Calculated properties

Within HSE06 hybrid DFT, interstitial Fe in alpha-Al2O3 (space group R-3c) (charge 0, spin 1, about S6 symmetry, nucleus: Al with 6 O at 1.87 to 2.05 Å and 1 Fe at 2.13 Å, 2.13 Å from the atom with the most spin, mean of 2 alike) (remark: the isotropic part lacks core polarization) is found to have an isotropic ²⁷Al hyperfine coupling a of -63.0 MHz and an axial ²⁷Al hyperfine coupling b (A∥ = a + 2b) of 0.32 MHz.

A Ga atom (bonded to 4 O; 2.23 Å from the defect) at an O vacancy (charge +2; the missing O was bonded to 1 In, 2 Ga and 1 Zn; nearest metals Ga at 2.2 Å, Ga at 2.2 Å, In at 2.3 Å, Zn at 2.7 Å and In at 3.3 Å) in a-InGaZnO₄ was studied in r2SCAN meta-GGA (remark: such values missed their lab check; a learned potential made the glass), where its quadrupole coupling C_Q of ⁷¹Ga equals -6.6 MHz and its field-gradient asymmetry η equals 0.36.

The etch step (*Ge)2(*GeH)GeH + HCl(g) → (*Ge)2GeHCl + *GeH2 (HCl breaking the Ge-Ge dimer bond) on Ge(100)-(2×1), with one H on each dimer atom (1.28 nm² cell) was studied in rev-vdW-DF2//r2SCAN+rVV10 (remark: r2SCAN+rVV10 missed its lab check on barriers; a lower path may exist), where its activation barrier (from the adsorbed state) equals 1.23 eV, its transition-state energy (relative to the separated reactants) equals 1.08 eV, its reverse barrier equals 1.60 eV and its overall barrier (largest rise from any state to a later one) equals 1.23 eV.

An O atom (neighbours Zn at 2.00 Å (which has 4 O), Zn at 2.04 Å (4 O), Zn at 2.16 Å (4 O), In at 2.19 Å (5 O); 2.37 Å from the defect) at interstitial H (charge 0; as H on metal; nearest metals Zn at 1.6 Å, Zn at 1.8 Å, In at 2.7 Å, Zn at 2.9 Å and Zn at 2.9 Å) in a-InZnO (In:Zn = 1:5) was studied in r2SCAN meta-GGA (remark: a learned potential made the glass; the structure isn't a minimum in HSE06; this form is never the stable one in HSE06), where its net s spin on the atom (in its PAW sphere) equals 0.005 electrons and its net p spin on the atom (in its PAW sphere) equals 0.113 electrons.

Within optB88-vdW//rev-vdW-DF2, the reaction CH2CNHCH* → CH2CNHC* + H* on Ru(0001) (remark: not checked against measurements) is found to have a reaction energy (each species adsorbed separately) of -0.18 eV.

the gas-phase reaction SiH2(NEt2)2 + H2O → SiH2(NEt2)(OH) + HNEt2 was studied in ωB97M(2)//PBE0-D3(BJ) (remark: not checked against measurements), where its reaction enthalpy at 298 K equals -40.7 kJ/mol.

Within scalar-relativistic CCSD(T), the isolated neutral Mg–K diatomic system (energies in the center-of-mass system, collision at zero impact parameter, lowest state found) (remark: not checked against measurements) is found to have a distance of closest approach (at 1000 eV) of 0.415 Å and a distance of closest approach (at 3000 eV) of 0.2514 Å.

An O atom (bonded to 1 In and 3 Zn; 3.31 Å from the defect) at interstitial H (charge +1; as a hydroxyl; nearest metals In at 2.5 Å, Zn at 2.5 Å, In at 2.7 Å, In at 2.7 Å and Zn at 2.7 Å) in amorphous indium gallium zinc oxide with an atomic ratio of In:Ga:Zn = 1:1:2 was studied in HSE06 on r2SCAN geometries (remark: such values missed their lab check; a learned potential made the glass), where its quadrupole coupling C_Q of ¹⁷O equals 2.43 MHz.